Pb2LiRbTe3 (R3m) was studied in r2SCAN, where its optical dielectric constant equals 9.27, its frequency of the lowest-lying optic mode at the zone centre equals 31 cm^-1 and its highest phonon frequency at Γ with the non-analytical term correction equals 337 cm^-1.